Formula & Method & Bulk modulus [GPa] & BE of H2O [kJ mol⁻¹] & Mass density (ρ) [g cm⁻³] \\
\hline
coordination polymer InY[Ir(CN)6]2 & r²SCAN-D4 & 34.3 & 44.6 & 2.38 \\